DFT results

crystal	space group	case	functional	remark	surface energy [J/m²]
MgSc4Ag(101)	P4/mmm	12.6 Å thick	DFT-HSE06	doubtful: it includes the strain energy of another functional's geometry	1.30
Mg5Bi	P-62m	(10-10) surface, 4.8 Å film	DFT-PBEsol	-	0.75
In2PAs(100)	Pmn21	4.2 Å thick	MACE-MPA-0+D3(BJ) (machine-learned potential)	-	0.63
Co3PdNi(11-20)	R3m	5.1 Å thick	DFT-PBEsol	-	2.36
Ti2WNi(110)	P4/mmm	10.9 Å thick	DFT (LDA)	doubtful: it includes the strain energy of another functional's geometry	2.57
rubidium tin trichloride(010)	Amm2	7.6 Å thick	MS0	doubtful: it includes the strain energy of another functional's geometry	0.00
Cs2MoO2S2(001)	C2/c	13.1 Å thick	SG4	doubtful: it includes the strain energy of another functional's geometry	0.09
Ti2MoNi	P4/mmm	(110) surface, 6.6 Å film	DFT-PBEsol	-	2.39
Sc4SiSe3(100)	I4/mmm	5.4 Å thick	SevenNet-0 (machine-learned potential)	-	0.54
TaCrGe	P-62m	(10-10) surface, 17.4 Å film	DFT-PBEsol	-	2.70
Y4AsTe3(100)	I4/mmm	15.0 Å thick	rev-vdW-DF2	doubtful: it includes the strain energy of another functional's geometry	0.58
rock-salt yttrium antimonide(001)	-	9.2 Å thick	r2SCAN+rVV10	-	0.74
BaAgZn2(11-20)	R3m	9.0 Å thick	PET-OMAD-S (machine-learned potential)	-	0.64
La4HfAs5(110)	I4	13.3 Å thick	MS1	doubtful: it includes the strain energy of another functional's geometry	0.89
CaRh2GaGe(100)	I4mm	10.4 Å thick	DFT-HSE06	doubtful: it includes the strain energy of another functional's geometry	1.55
WHg2TlF6(010)	Immm	7.8 Å thick	DFT-PBEsol	-	0.05
Ti2CrIr(110)	Fm-3m	8.6 Å thick	r2SCAN+rVV10	doubtful: it includes the strain energy of another functional's geometry	2.56
Mg2La3Ag(110)	P4/mmm	11.0 Å thick	SG4	-	0.93
RhCo2(100)	P4/nmm	5.2 Å thick	DFT-HSE06	doubtful: it includes the strain energy of another functional's geometry	2.07
NbRhNi2(001)	Pmmn	9.2 Å thick	DFT-PBEsol	-	2.83
Ca2LaRh(110)	Cmcm	11.2 Å thick	DFT-HSE06	doubtful: it includes the strain energy of another functional's geometry	0.77
Pd3AuSn2Sb6	R-3	(0001) surface, 11.3 Å film	DFT-HSE06	doubtful: it includes the strain energy of another functional's geometry	0.59
Sc2CuGa2	P4/mbm	(100) surface, 9.7 Å film	DFT-PBEsol	-	1.66
BaNiGa2(11-20)	R-3m	8.3 Å thick	DFT-HSE06	doubtful: it includes the strain energy of another functional's geometry	0.80